DFT results

W3Ga [Pm-3n] / LDA / density of states within about 0.2 eV of the Fermi level 0.391 states/eV per atom
Ni6ZnIn [P-6m2, hexagonal] / PBEsol / density of states within about 0.2 eV of the Fermi level 1.147 states/eV per atom / spin polarisation near the Fermi level -52.61 % / largest spin moment on one atom 0.301 μB
TaNb6 [I4/mmm, tetragonal], (001) in-plane biaxial strain of +2.4% / r²SCAN / density of states within about 0.2 eV of the Fermi level 1.494 states/eV per atom / mean in-plane stress, positive in tension 4.548 GPa
Fe2CoB2 [Immm, orthorhombic], pressurized to 10 GPa / r²SCAN / density of states within about 0.2 eV of the Fermi level 0.582 states/eV per atom / spin polarisation near the Fermi level -59.11 % / largest spin moment on one atom 2.242 μB
Ca2Pd4As3Sb [P-4m2, tetragonal], using the Ba2Pd4As3Sb cell parameters / r2SCAN+SOC / density of states within about 0.2 eV of the Fermi level 0.490 states/eV per atom
Mn4Cu3Al [Immm, orthorhombic], pressurized to 3 GPa / r²SCAN / density of states within about 0.2 eV of the Fermi level 0.706 states/eV per atom
Mo2GaC MAX phase [P63/mmc, hexagonal], shear strain of +6.75% between the [1-100] and [11-20] directions / mBEEF / density of states within about 0.2 eV of the Fermi level 0.552 states/eV per atom
Ag3SH2 [Immm, orthorhombic] / MGGAC / density of states within about 0.2 eV of the Fermi level 0.111 states/eV per atom
NbW [Cmmm, orthorhombic] / WC / density of states within about 0.2 eV of the Fermi level 0.645 states/eV per atom / mean Fermi velocity 7.323 10⁵ m/s
Mo3MnAl2C2 [P3m1, trigonal] / r²SCAN / density of states within about 0.2 eV of the Fermi level 0.457 states/eV per atom / spin polarisation near the Fermi level -17.73 % / largest spin moment on one atom 2.585 μB
CrB-type ScSi [Cmcm], +3% biaxial strain in the (100) plane / rSCAN / density of states within about 0.2 eV of the Fermi level 0.537 states/eV per atom / mean Fermi velocity 4.338 10⁵ m/s
PtSi4 [Ccce, orthorhombic], pressurized to 7.5 GPa / LDA / density of states within about 0.2 eV of the Fermi level 0.107 states/eV per atom
WPt3 [P63/mmc, hexagonal], using the WRh3 cell parameters / LDA / density of states within about 0.2 eV of the Fermi level 0.610 states/eV per atom
Ti2AlC [R3m, rhombohedral] / r²SCAN / density of states within about 0.2 eV of the Fermi level 0.332 states/eV per atom / mean Fermi velocity 4.358 10⁵ m/s
RuAg [Pm-3m] / MS2 / density of states within about 0.2 eV of the Fermi level 1.419 states/eV per atom / mean Fermi velocity 3.765 10⁵ m/s
LuCoIr4 [Cmmm, orthorhombic], pressurized to 10 GPa / SCAN / density of states within about 0.2 eV of the Fermi level 1.190 states/eV per atom
Co6ZnGe [P4/mmm, tetragonal], nonmagnetic calculation / r²SCAN / density of states within about 0.2 eV of the Fermi level 1.662 states/eV per atom / energy relative to the ferromagnetic start 472.3 meV per Co atom
FeCoSi [P63/mmc, hexagonal] / PBEsol / density of states within about 0.2 eV of the Fermi level 1.043 states/eV per atom / spin polarisation near the Fermi level -43.55 % / largest spin moment on one atom 1.885 μB
Mg6Pd2AlGa [Pmm2] / r²SCAN / density of states within about 0.2 eV of the Fermi level 0.344 states/eV per atom
Hf2TaSe3Te3 [P3m1, trigonal] / HSE06 / density of states within about 0.2 eV of the Fermi level 0.308 states/eV per atom
Co2Au2CuSb [P-6m2, hexagonal] / rMGGAC (remark: doubtful: the run may have ended in a false, metastable or unconverged electronic or spin state) / density of states within about 0.2 eV of the Fermi level 0.650 states/eV per atom / spin polarisation near the Fermi level -30.54 % / largest spin moment on one atom 1.981 μB
Hf2TaSe4Te2 [C2/m, monoclinic], shear strain of +2.25% between the [010] and [001] directions / rev-vdW-DF2 / density of states within about 0.2 eV of the Fermi level 0.400 states/eV per atom / energy relative to the unstrained cell 1.283 meV/atom / shear stress 0.719 GPa
gray As / HSE06+D3(BJ) (remark: doubtful: the k-mesh, or the interpolation on it, may be too coarse) / density of states within about 0.2 eV of the Fermi level 0.038 states/eV per atom
Ti2Mn2Pd2AlGe [P-4m2, tetragonal] / PBEsol / density of states within about 0.2 eV of the Fermi level 0.697 states/eV per atom
Sc4Pd3Zn [P4/mmm, tetragonal] / PBEsol (remark: doubtful) / density of states within about 0.2 eV of the Fermi level 0.682 states/eV per atom
Sr2Zn3Al5 [P-4m2] / BEEF-vdW (remark: doubtful) / density of states within about 0.2 eV of the Fermi level 0.357 states/eV per atom
Hf5Ru [P4/mmm] / PBEsol / density of states within about 0.2 eV of the Fermi level 0.995 states/eV per atom
TiVGe [I4/mmm, tetragonal], shear strain of +6.75% between the [100] and [001] directions / AM05 / density of states within about 0.2 eV of the Fermi level 0.606 states/eV per atom
Ta5CN4 [R-3m] / r²SCAN / density of states within about 0.2 eV of the Fermi level 0.339 states/eV per atom
TiIr [P4/mmm, tetragonal], uniaxial strain ∥ [001]: -1.6% / OFR2 / density of states within about 0.2 eV of the Fermi level 0.932 states/eV per atom / mean Fermi velocity 4.218 10⁵ m/s / uniaxial stress, positive in tension -3.424 GPa
Sr2Pt4Ga3Al [P-4m2], -1% uniaxial strain along [001] / PBEsol / density of states within about 0.2 eV of the Fermi level 0.519 states/eV per atom / energy relative to the unstrained cell 0.581 meV/atom / uniaxial stress, positive in tension -0.665 GPa
Mg3Y3AgCuZn [P-6, hexagonal] / PBEsol / density of states within about 0.2 eV of the Fermi level 0.892 states/eV per atom